Simulation summary

At the ωB97X level, tetragonal Li2O (lithia) (P42/mnm, no. 136) shows a theoretical smallest direct gap of 10.03 eV.

At the HSE12s level, orthorhombic SrAl2S2Se2 (Cccm, no. 66) shows a bulk modulus of 36 GPa.